DFT results

Crystal	Space group	Functional	Density of states within about 0.2 eV of the Fermi energy [states/eV per atom]
Si5C2Ge2Sn	No. 160	GGA-PBEsol	0.270